Computed values

crystal  space group  case  theory  E_g (RPBE) [eV]
orthorhombic GaMg₂  Pnma  compare: elements  RPBE  0.00
hexagonal AlCu₂Ca  P6₃/mmc  compare: mixture  RPBE  0.00
orthorhombic Os₂IrTe₆  Pnma  compare: mixture  RPBE  0.00
hexagonal Ga₂Li  P6₃/mmc  compare: mixture  RPBE  0.00